DFT results

Crystal	Space group	Case	Theory	Remark	Result
3C-SiC	F-43m	Cd on C's site	r²SCAN with HSE06 band edges	an unsure finite-size correction	transition level above valence band (+4/+3) 0.64 eV; transition level below conduction band (+4/+3) 1.58 eV
AlCl3 adsorbed on the Al-terminated RuAl(100) surface	-	-	optB88-vdW//rev-vdW-DF2	the same calculation in rev-vdW-DF2 missed its lab check on binding energies	harmonic free energy of adsorption at 10 Pa (200 °C) -1.27 eV; harmonic free energy of adsorption at 10 Pa (300 °C) -1.01 eV; harmonic free energy of adsorption at 10 Pa (400 °C) -0.75 eV